DFT results

rev-vdW-DF2 run on reaction AlCpCl* → Al(Cp)* + Cl* on Al-terminated NiAl(100) finished: breaking Al-Cl bond distance at the TS = 3.10 Å, ν_imag of the transition state (magnitude, slab frozen) = 78 cm^-1, net adsorbate charge at the transition state from Bader analysis = -3.33 e, zero-point vibrational energy correction to the forward reaction barrier = -0.02 eV